First-principles data

At the r²SCAN on HSE06 geometries level, a Ga-on-As antisite adjacent to an interstitial H atom in GaAs (charge 0, spin 1/2, about Cs symmetry, nucleus: As with 4 Ga at 2.44 to 2.47 Å, 3.95 Å from the atom with the most spin, mean of 2 alike) (remark: rough, as it's sensitive to the k-mesh) shows a ⁷⁵As NQCC of -7.19 MHz.